DFT results

amorphous In-Ga-Zn oxide (In:Ga:Zn = 4:2:3), O atom (neighbours Ga at 1.87 Å (which has 4 O), Ga at 1.88 Å (2 O), Zn at 1.98 Å (4 O); 2.81 Å from the defect) at an O vacancy with one H 2.8 Å away (charge 0; as H on metal; the missing O was bonded to 2 In and 1 Ga; the metals nearest to the vacant site are Ga at 1.8 Å, Ga at 2.3 Å, In at 2.4 Å, Zn at 2.5 Å and In at 2.9 Å) by HSE06 on r2SCAN geometries (remark: not checked against measurements; a learned potential made the glass; it may ionize in a larger cell; this form is never the stable one in HSE06) => isotropic ¹⁷O hyperfine constant a_iso -55.6 MHz, smallest-magnitude ¹⁷O A-tensor principal component -46.4 MHz, intermediate-magnitude principal value of the ¹⁷O hyperfine tensor -47.0 MHz, ¹⁷O hyperfine principal value (largest in magnitude) -73.4 MHz
amorphous Ga-Zn oxide (Ga:Zn = 1:5), O atom (neighbours Zn at 1.86 Å (which has 2 O), Zn at 1.92 Å (4 O), Zn at 1.92 Å (4 O); 3.04 Å from the defect) at an O vacancy holding one H (charge 0; as H on metal; the missing O was bonded to 1 Ga and 3 Zn; nearest metals Zn at 1.6 Å, Ga at 1.9 Å, Zn at 2.3 Å, Zn at 2.3 Å and Ga at 3.2 Å) by LAK on r2SCAN geometries (remark: not checked against measurements; a learned potential made the glass; it may ionize in a larger cell; this form is never the stable one in HSE06) => isotropic ¹⁷O hyperfine constant a_iso -57.5 MHz, smallest-magnitude ¹⁷O A-tensor principal component -49.8 MHz, intermediate-magnitude principal value of the ¹⁷O hyperfine tensor -50.2 MHz, ¹⁷O hyperfine principal value (largest in magnitude) -72.6 MHz
amorphous oxide with a metal composition of In:Ga:Zn = 1:1:4, O atom (neighbours Zn at 1.98 Å (which has 5 O), Zn at 2.02 Å (4 O), Zn at 2.06 Å (4 O), In at 2.08 Å (3 O); 4.28 Å from the defect) at an O vacancy holding one H (charge 0; as H on metal; the missing O was bonded to 1 In and 2 Zn; nearest metals Zn at 1.6 Å, In at 2.1 Å, In at 2.5 Å, Ga at 3.0 Å and Zn at 3.0 Å) by LAK on r2SCAN geometries (remark: not checked against measurements; a learned potential made the glass; this form is never the stable one in HSE06) => isotropic ¹⁷O hyperfine constant a_iso -43.9 MHz, smallest-magnitude ¹⁷O A-tensor principal component -31.5 MHz, intermediate-magnitude principal value of the ¹⁷O hyperfine tensor -31.6 MHz, ¹⁷O hyperfine principal value (largest in magnitude) -68.5 MHz
amorphous GaZnO_x (Ga/Zn = 1/1), O atom (neighbours Ga at 1.85 Å (which has 4 O), Ga at 1.90 Å (4 O), Ga at 1.93 Å (3 O); 3.18 Å from the defect) at an O vacancy holding one H (charge 0; as H on metal; the missing O was bonded to 1 Ga and 3 Zn; nearest metals Zn at 1.8 Å, Zn at 1.9 Å, Ga at 1.9 Å, Ga at 2.9 Å and Zn at 3.0 Å) by LAK on r2SCAN geometries (remark: not checked against measurements; a learned potential made the glass; it may ionize in a larger cell; this form is never the stable one in HSE06) => isotropic ¹⁷O hyperfine constant a_iso -110 MHz, smallest-magnitude ¹⁷O A-tensor principal component -102 MHz, intermediate-magnitude principal value of the ¹⁷O hyperfine tensor -103 MHz, ¹⁷O hyperfine principal value (largest in magnitude) -125 MHz
amorphous oxide with a metal composition of In:Ga:Zn = 1:3:6, O atom (neighbours Ga at 1.89 Å (which has 5 O), Ga at 1.90 Å (3 O), In at 2.16 Å (6 O), Zn at 2.32 Å (5 O); 3.0 Å from the defect) at an O vacancy with one H 2.3 Å away (charge 0; as H on metal; the missing O was bonded to 1 Ga and 2 Zn; the metals nearest to the vacant site are Ga at 1.7 Å, Zn at 1.8 Å, Zn at 2.2 Å, Zn at 2.6 Å and Ga at 3.2 Å) by LAK on r2SCAN geometries (remark: not checked against measurements; a learned potential made the glass; this form is never the stable one in HSE06) => isotropic ¹⁷O hyperfine constant a_iso -40.5 MHz, smallest-magnitude ¹⁷O A-tensor principal component -33.8 MHz, intermediate-magnitude principal value of the ¹⁷O hyperfine tensor -34.0 MHz, ¹⁷O hyperfine principal value (largest in magnitude) -53.8 MHz
amorphous InGaO_x (In/Ga = 1/1), O atom (neighbours Ga at 1.86 Å (which has 4 O), In at 2.20 Å (6 O), In at 2.30 Å (3 O), In at 2.56 Å (6 O); 5.27 Å from the defect) at an O vacancy holding one H (charge 0; as H on metal; the missing O was bonded to 3 In and 1 Ga; nearest metals Ga at 2.1 Å, In at 2.5 Å, In at 2.7 Å, In at 3.2 Å and In at 3.2 Å) by r2SCAN meta-GGA (remark: not checked against measurements; a learned potential made the glass; this form is never the stable one in HSE06) => isotropic ¹⁷O hyperfine constant a_iso -44.0 MHz, smallest-magnitude ¹⁷O A-tensor principal component -34.2 MHz, intermediate-magnitude principal value of the ¹⁷O hyperfine tensor -34.3 MHz, ¹⁷O hyperfine principal value (largest in magnitude) -63.4 MHz
amorphous InZnO_x (In/Zn = 5/1), O atom (neighbours In at 2.13 Å (which has 5 O), In at 2.13 Å (6 O), In at 2.17 Å (4 O), Zn at 2.21 Å (5 O); 2.9 Å from the defect) at an O vacancy with one H 2.3 Å away (charge 0; as H on metal; the missing O was bonded to 3 In; the metals nearest to the vacant site are In at 1.9 Å, In at 2.1 Å, In at 2.2 Å, In at 2.9 Å and In at 3.3 Å) by HSE06 on r2SCAN geometries (remark: not checked against measurements; a learned potential made the glass; it may ionize in a larger cell; this form is never the stable one in HSE06) => isotropic ¹⁷O hyperfine constant a_iso -44.4 MHz, smallest-magnitude ¹⁷O A-tensor principal component -35.2 MHz, intermediate-magnitude principal value of the ¹⁷O hyperfine tensor -35.8 MHz, ¹⁷O hyperfine principal value (largest in magnitude) -62.2 MHz